First-principles data

When KBa<sub>3</sub> (#194) is calculated with PET-MAD-S 1.6 (machine-learned potential), the formation energy is 0.12 eV per atom.
When a sheet of WRe2S3Se3 is calculated with PBE, the formation energy is -0.40 eV per atom.
We ran MACE-MPA-0 (machine-learned potential) on Ti<sub>2</sub>AgZn (#123) and found that its formation energy is -0.05 eV per atom.
We ran LDA on In<sub>2</sub>AlGaS<sub>6</sub> (#146) and found that its formation energy is -0.82 eV per atom.
We ran r2SCAN on Ag<sub>2</sub>BiNbO<sub>6</sub> (#146) (remark: doubtful: it includes the strain energy of another functional's geometry) and found that its formation energy is -1.27 eV per atom.
When W2Se3Te (Pmc21) is calculated with LDA (remark: doubtful: it includes the strain energy of another functional's geometry), the formation energy is -0.44 eV per atom.
When Ni<sub>2</sub>Al<sub>5</sub> (#12) is calculated with LDA (remark: doubtful: it includes the strain energy of another functional's geometry), the formation energy is -0.33 eV per atom.
We ran r2SCAN on TiGeSi (#15) (remark: doubtful: it includes the strain energy of another functional's geometry) and found that its formation energy is -0.43 eV per atom.
When ordered Si<sub>0.625</sub>Ge<sub>0.375</sub> (#215) is calculated with r2SCAN+rVV10 (remark: doubtful: it includes the strain energy of another functional's geometry), the formation energy is 0.02 eV per atom.
When a free-standing 2D crystal of ordered Hf<sub>0.75</sub>Zr<sub>0.25</sub>Se<sub>2</sub> (#10) (1 ML) is calculated with PET-OMAD-S+D3(BJ) (machine-learned potential), the formation energy is -1.13 eV per atom.
We ran SevenNet-0 (machine-learned potential) on Ca<sub>3</sub>MgOF<sub>6</sub> (#31) and found that its formation energy is -3.59 eV per atom.
When Cu2GeSe4 (I-42m) is calculated with LDA (remark: doubtful: it includes the strain energy of another functional's geometry), the formation energy is -0.14 eV per atom.
When TaW2N3 (P-6m2) is calculated with r2SCAN, the formation energy is -0.54 eV per atom.
We ran MACE-MPA-0 (machine-learned potential) on scheelite-type silver pertechnetate and found that its formation energy is -1.23 eV per atom.
When AuZnGa (#189) is calculated with PBEsol, the formation energy is -0.16 eV per atom.
When Zn<sub>5</sub>S<sub>2</sub>Se<sub>2</sub>Te (#44) is calculated with r2SCAN+D3(BJ) (remark: doubtful: it includes the strain energy of another functional's geometry), the formation energy is -0.81 eV per atom.
We ran r2SCAN+rVV10 on a free-standing 2D crystal of NbW<sub>3</sub>Te<sub>6</sub>S<sub>2</sub> (remark: doubtful: it includes the strain energy of another functional's geometry) and found that its formation energy is -0.29 eV per atom.
We ran PBEsol on SnPtTe<sub>4</sub> (#12) and found that its formation energy is -0.25 eV per atom.
We ran AM05 on ZrNbN2 (P-6m2) (remark: doubtful: it includes the strain energy of another functional's geometry) and found that its formation energy is -1.70 eV per atom.
When ThSbTe (#129) is calculated with PET-OMat-S (machine-learned potential), the formation energy is -1.05 eV per atom.
We ran LDA on a free-standing 2D crystal of CoI<sub>2</sub> (cobalt diiodide) (#164) (1 ML) (remark: doubtful: it includes the strain energy of another functional's geometry) and found that its formation energy is -0.30 eV per atom.
We ran PET-MAD-S 1.6 (machine-learned potential) on Sn<sub>2</sub>Ge<sub>3</sub>SiN<sub>8</sub> (#6) and found that its formation energy is -0.16 eV per atom.
When Sn<sub>2</sub>SiGe<sub>3</sub> (#44) is calculated with PBEsol, the formation energy is 0.07 eV per atom.
When ullmannite-type PdSbSe is calculated with PBEsol, the formation energy is -0.45 eV per atom.
When TaNbAs<sub>2</sub>P<sub>2</sub> (#8) is calculated with LAK (remark: doubtful: it includes the strain energy of another functional's geometry), the formation energy is -0.53 eV per atom.
When YScInN<sub>3</sub> (#156) is calculated with PET-OMAD-S (machine-learned potential), the formation energy is -1.24 eV per atom.
We ran PET-OMAD-S (machine-learned potential) on PbSiGe<sub>2</sub> (#8) and found that its formation energy is 0.19 eV per atom.
When alpha-Ta2C (P-3m1) is calculated with PBEsol, the formation energy is -0.66 eV per atom. Measurements on Ta2C (P-3m1) find a formation enthalpy of -210 kJ/mol (298.15 K).
When ordered Cd<sub>0.5</sub>Hg<sub>0.5</sub>Te (#156) is calculated with AM05, the formation energy is -0.27 eV per atom.
When Sr<sub>2</sub>HfZrN<sub>4</sub> (#12) is calculated with PBEsol, the formation energy is -1.52 eV per atom.
We ran PBE+D3 on Na3PS4 (I-43m) (remark: doubtful: it includes the strain energy of another functional's geometry) and found that its formation energy is -1.02 eV per atom.
When α-cristobalite silicon(IV) oxide is calculated with LAK, the formation energy is -3.06 eV per atom. As measured, it has a formation enthalpy of -909.5 kJ/mol (α-cristobalite, 298 K).